Task: estimate the the learned potential PET-MAD (on structures that it relaxed and DFT didn't) result for NbTaN3 (space group Pnma) (ion: Nb, by: vacancy).
Answer: migration barrier for Nb by vacancies, by a learned potential 2.77 eV